Calculated properties

formula; symmetry; system; functional; remark; energy per atom referenced to the I-43d structure [meV/atom]
beta-silicon nitride; P63/m, No. 176; started as P63/m; LDA; doubtful: it includes the strain energy of another functional's geometry; -80.57